DFT (PBEsol) gives PbMn2Sc2Si in Imma, #74 a density of states within about 0.4 eV of the Fermi level of 0.792 states/eV per atom, a spin polarisation near the Fermi level of -16.58 %, a shear modulus (Hill average) of 48.28 GPa, a Young's modulus (Hill average) of 125.5 GPa, a highest zone-centre vibration of the computed cell of 337.7 cm⁻¹ and a largest spin moment on one atom of 2.206 μB.
rev-vdW-DF2 predicts that Mo5W2Ta in I4/mmm, #139 has a density of states within about 0.4 eV of the Fermi level of 0.494 states/eV per atom.
r2SCAN meta-GGA predicts that NiCr2B2 in P4/mbm, #127 has a density of states within about 0.4 eV of the Fermi level of 0.682 states/eV per atom.
vdW-DF-cx gives Re substituting for W in hexagonal WC in P-6m2 (1 in 18) a density of states within about 0.4 eV of the Fermi level of 0.139 states/eV per atom.